First-principles data

Task: estimate the PBEsol ΔSCF on r2SCAN geometries result for the complex formed by a substitutional W impurity at the Mo site and a substitutional C impurity at the S site (WMo–CS) in 2H-molybdenum disulphide (space group P6₃/mmc) (2H polytype, at the measured lattice, charge 0, atom: Mo with 1 C at 2.02 Å and 5 S at 2.41 to 2.44 Å, 2.0 Å from the defect) (remark: such values missed their lab check, which had only other elements).
Answer: Mo 3d core-level binding energy shift from the defect-free crystal -0.17 eV